Simulation summary

formula  case  functional  remark  result
ferroelectric o-phase (Pca21) ZrO2 (001) layer between two grounded W (110) contacts  8 cation planes thick, bcc W strained to fit the film, abrupt single-domain model, polarization counted from cubic fluorite, with 1/2 F added for each outermost cation at its top interface, polarized away from the top interface, at the interface that the polarization points toward  r2SCAN+rVV10  not checked against measurements  interface distance d from the film's terminal cations to the electrode's first atomic layer 2.55 Å; buckling Δz of the first electrode plane 0.34 Å; electrode Bader charge (half nearest the interface) 0.02 e/nm²; average Bader charge of the film's outermost O atoms -1.27 e; signed distance from the film's outermost cation plane to its outermost oxygen atom (outward positive) 0.92 Å
short-circuited Mo(110)/wurtzite Al0.67Sc0.33N(0001)/Mo(110) capacitor  8 cation planes thick, ordered alloy with zigzag chains of the rarer cation, bcc Mo strained to fit the film, single domain, with Y in place of all the outermost cations at its top interface, polarized away from the top interface, at the interface that the polarization points toward  r2SCAN+rVV10  not checked against measurements  interface distance d from the film's terminal cations to the electrode's first atomic layer 2.59 Å; buckling Δz of the first electrode plane 0.42 Å; electrode Bader charge (half nearest the interface) -3.33 e/nm²; average Bader charge of the film's outermost N atoms -2.22 e; signed distance from the film's outermost cation plane to its outermost nitrogen atom (outward positive) -0.37 Å
a shorted capacitor of polar (Pca21) Hf0.5Zr0.5O2 (001) between W(110) electrodes  8 cation planes thick, ordered alloy, bcc W strained to fit the film, abrupt single-domain model, polarization counted from cubic fluorite, with Zr in place of all the outermost cations at its top interface, polarized toward the top interface, at the interface that the polarization points away from  r2SCAN+rVV10  not checked against measurements  interface distance d from the film's terminal cations to the electrode's first atomic layer 2.80 Å; buckling Δz of the first electrode plane 0.24 Å; electrode Bader charge (half nearest the interface) 3.29 e/nm²; average Bader charge of the film's outermost O atoms -1.26 e; signed distance from the film's outermost cation plane to its outermost oxygen atom (outward positive) 1.50 Å
short-circuited Ag(111)/wurtzite Ga0.67Sc0.33N(0001)/Ag(111) capacitor  8 cation monolayers, ordered supercell with zigzag chains of the less abundant cation, fcc Ag strained to match the film in-plane, atomically abrupt single-domain model, interface at the tail of P  r2SCAN+rVV10  not checked against measurements  interface distance d from the film's terminal cations to the electrode's first atomic layer 2.69 Å; buckling Δz of the first electrode plane 0.13 Å; electrode Bader charge (half nearest the interface) 2.45 e/nm²; average Bader charge of the film's outermost N atoms -1.54 e; signed distance from the film's outermost cation plane to its outermost nitrogen atom (outward positive) 0.67 Å
ferroelectric t-BaTiO3(001) (P4mm) between (001)-oriented iron plates with no voltage across them  16 cation planes thick, ending in TiO2 below and BaO above, bcc Fe strained to fit the film, abrupt single-domain model, polarized away from the top interface, at the interface that the polarization points toward  r2SCAN+rVV10  not checked against measurements  interface distance d from the film's terminal cations to the electrode's first atomic layer 1.88 Å; buckling Δz of the first electrode plane 0.00 Å; electrode Bader charge (half nearest the interface) 2.23 e/nm²; mean magnetic moment in the electrode's first plane 2.92 μB; average Bader charge of the film's outermost O atoms -1.27 e; signed distance from the film's outermost cation plane to its outermost oxygen atom (outward positive) -0.05 Å
ferroelectric o-phase (Pca21) Hf0.5Zr0.5O2 (111) layer between two grounded Ru (0001) contacts  6 cation planes thick, ordered alloy, hcp Ru strained to fit the film, abrupt single-domain model, polarization counted from cubic fluorite, with Hf in place of all the outermost cations at its top interface, polarized toward the top interface, at the interface that the polarization points toward  r2SCAN+rVV10  not checked against measurements  interface distance d from the film's terminal cations to the electrode's first atomic layer 2.79 Å; buckling Δz of the first electrode plane 0.15 Å; electrode Bader charge (half nearest the interface) -0.77 e/nm²; average Bader charge of the film's outermost O atoms -1.27 e; signed distance from the film's outermost cation plane to its outermost oxygen atom (outward positive) 0.78 Å
short-circuited Pt(111)/wurtzite AlN(0001)/Pt(111) capacitor  8 cation planes thick, fcc Pt strained to fit the film, abrupt single-domain model, with 2/3 N added for each outermost cation at its top interface, polarized toward the top interface, at the interface that the polarization points toward  r2SCAN+rVV10  not checked against measurements; an electrode reconstructed  interface distance d from the film's terminal cations to the electrode's first atomic layer 2.98 Å; buckling Δz of the first electrode plane 1.10 Å; electrode Bader charge (half nearest the interface) 1.64 e/nm²; average Bader charge of the film's outermost N atoms -1.85 e; signed distance from the film's outermost cation plane to its outermost nitrogen atom (outward positive) 1.85 Å
a shorted capacitor of monoclinic (P21/c) Hf0.5Zr0.5O2 (001) between O-ended RuO2(100) electrodes  8 cation planes thick, ordered alloy, clamped to the polar phase's lattice, twofold axis a along the polar phase's long axis, rutile RuO2 strained to fit the film, abrupt single-domain model, at the wider of its two interfaces  r2SCAN+rVV10  not checked against measurements; the film reconstructed here  interface distance d from the film's terminal cations to the electrode's first atomic layer 1.82 Å; buckling Δz of the first electrode plane 0.62 Å; electrode Bader charge (half nearest the interface) -1.31 e/nm²; average Bader charge of the film's outermost O atoms -1.15 e; signed distance from the film's outermost cation plane to its outermost oxygen atom (outward positive) 1.25 Å
shorted parallel-plate capacitor made of (0001)-oriented WZ Zn0.67Mg0.33O and (001)-oriented, aluminum-terminated RuAl electrodes  8 cation planes thick, ordered alloy with zigzag chains of the rarer cation, CsCl-type RuAl strained to fit the film, abrupt single-domain model, at the interface that the polarization points away from  r2SCAN+rVV10  not checked against measurements; the electrode is strained by up to 5.9%  interface distance d from the film's terminal cations to the electrode's first atomic layer 2.41 Å; buckling Δz of the first electrode plane 0.05 Å; electrode Bader charge (half nearest the interface) 6.45 e/nm²; average Bader charge of the film's outermost O atoms -1.54 e; signed distance from the film's outermost cation plane to its outermost oxygen atom (outward positive) 0.64 Å
short-circuited Pd(001)/wurtzite AlN(0001)/Pd(001) capacitor  8 cation planes thick, fcc Pd strained to fit the film, abrupt single-domain model, at the interface that the polarization points toward  r2SCAN+rVV10  not checked against measurements  interface distance d from the film's terminal cations to the electrode's first atomic layer 2.14 Å; buckling Δz of the first electrode plane 0.02 Å; electrode Bader charge (half nearest the interface) -6.33 e/nm²; average Bader charge of the film's outermost N atoms -2.34 e; signed distance from the film's outermost cation plane to its outermost nitrogen atom (outward positive) -0.60 Å
shorted parallel-plate capacitor made of (0001)-oriented WZ ZnO and (111)-oriented, carbon-terminated TiC electrodes  8 cation planes thick, rock-salt TiC strained to fit the film, abrupt single-domain model, at the interface that the polarization points away from  r2SCAN+rVV10  not checked against measurements; the electrode is strained by up to 5.7%; an electrode reconstructed  interface distance d from the film's terminal cations to the electrode's first atomic layer 3.43 Å; buckling Δz of the first electrode plane 0.00 Å; electrode Bader charge (half nearest the interface) 3.84 e/nm²; average Bader charge of the film's outermost O atoms -1.31 e; signed distance from the film's outermost cation plane to its outermost oxygen atom (outward positive) 0.72 Å
Pca2_1 Hf0.5Zr0.5O2(001) ferroelectric capacitor with Si-terminated CoSi2(001) electrodes under short-circuit boundary conditions  8 cation planes thick, ordered alloy, fluorite-type CoSi2 strained to fit the film, abrupt single-domain model, polarization counted from cubic fluorite, with 1/2 O added for each outermost cation at its top interface, polarized away from the top interface, at the interface that the polarization points toward  r2SCAN+rVV10  not checked against measurements; the electrode is strained by up to 5.1%  interface distance d from the film's terminal cations to the electrode's first atomic layer 2.34 Å; buckling Δz of the first electrode plane 0.08 Å; electrode Bader charge (half nearest the interface) 1.94 e/nm²; average Bader charge of the film's outermost O atoms -1.49 e; signed distance from the film's outermost cation plane to its outermost oxygen atom (outward positive) 0.66 Å
shorted capacitor of wurtzite Al0.67Sc0.33N (0001) on Pt(111) and under W-ended WN(0001)  8 cation planes thick, ordered alloy with zigzag chains of the rarer cation, fcc Pt and NiAs-type WN strained to fit the film, abrupt single-domain model, polarized away from the top interface, at the interface that the polarization points away from  r2SCAN+rVV10  not checked against measurements  interface distance d from the film's terminal cations to the electrode's first atomic layer 2.46 Å; buckling Δz of the first electrode plane 0.08 Å; electrode Bader charge (half nearest the interface) 3.64 e/nm²; average Bader charge of the film's outermost N atoms -1.99 e; signed distance from the film's outermost cation plane to its outermost nitrogen atom (outward positive) 0.86 Å
a shorted capacitor of polar (Pca21) ZrO2 (001) between Mo(110) electrodes  8 cation planes thick, bcc Mo strained to fit the film, abrupt single-domain model, polarization counted from cubic fluorite, with 1/2 H added for each outermost cation at its top interface, polarized toward the top interface, at the interface that the polarization points away from  r2SCAN+rVV10  not checked against measurements  interface distance d from the film's terminal cations to the electrode's first atomic layer 2.79 Å; buckling Δz of the first electrode plane 0.27 Å; electrode Bader charge (half nearest the interface) 3.03 e/nm²; average Bader charge of the film's outermost O atoms -1.25 e; signed distance from the film's outermost cation plane to its outermost oxygen atom (outward positive) 1.49 Å
short-circuited Ag(001)/wurtzite AlN(0001)/Ag(001) capacitor  8 cation planes thick, fcc Ag strained to fit the film, abrupt single-domain model, at the interface that the polarization points toward  r2SCAN+rVV10  not checked against measurements; the electrode is strained by up to 7.0%; an electrode reconstructed  interface distance d from the film's terminal cations to the electrode's first atomic layer 2.38 Å; buckling Δz of the first electrode plane 0.19 Å; electrode Bader charge (half nearest the interface) -4.41 e/nm²; average Bader charge of the film's outermost N atoms -2.39 e; signed distance from the film's outermost cation plane to its outermost nitrogen atom (outward positive) -0.59 Å
shorted capacitor of polar (Pca21) Hf0.5Zr0.5O2 (001) on Ti-ended TiN(111) and under Pd(111)  8 cation planes thick, ordered alloy, rock-salt TiN and fcc Pd strained to fit the film, abrupt single-domain model, polarization counted from cubic fluorite, polarized toward the top interface, at the interface that the polarization points away from  r2SCAN+rVV10  not checked against measurements; the top electrode is strained by up to 5.4%  interface distance d from the film's terminal cations to the electrode's first atomic layer 2.83 Å; buckling Δz of the first electrode plane 0.14 Å; electrode Bader charge (half nearest the interface) 6.34 e/nm²; average Bader charge of the film's outermost O atoms -1.40 e; signed distance from the film's outermost cation plane to its outermost oxygen atom (outward positive) 1.73 Å